Computed values

Sc2Ir6B (scandium iridium boride) (space group Fm-3m, #225), (110)-oriented surface | r2SCAN | work function: 4.49 eV
Ti3Pd4 intermetallic (space group I4/mmm, #139), (110)-oriented surface | r2SCAN | work function: 4.33 eV
Sc2PdAl intermetallic (space group P4/mmm, #123), (101)-oriented surface | r2SCAN | work function: 3.60 eV
Hf3C2O (space group Immm, #71), (103)-oriented surface | r2SCAN | work function: 2.74 eV
RbAu3Sn4 intermetallic (space group P4/mmm, #123), (001)-oriented surface | r2SCAN | work function: 1.76 eV
Sc6Fe2Al intermetallic (space group Immm, #71), (101)-oriented surface | r2SCAN | work function: 3.72 eV
NiAuGa4 (space group P4/mmm), (101) surface, no spin | r2SCAN | work function: 4.45 eV
Na5Ca2 intermetallic (space group I4/mmm, #139), (110)-oriented surface | r2SCAN | work function: 2.73 eV